| Crystal | Symmetry | Case | Theory | Remark | Formation energy per atom [eV/atom] |
|---|---|---|---|---|---|
| NbGeTe4 | Cmc21 | sheet, 1 layer | DFT (r2SCAN) | doubtful: it includes the strain energy of another functional's geometry | -0.3 |